{"compound": "gaseous Hf(NMe2)3(SMe)⁻", "system": "doublet, anion of: tris(dimethylamido)(methanethiolato)hafnium", "method": "ωB97X-D3(BJ)", "remark": "the ion is at best metastable", "θ_max(N–Hf–S) [°]": 138}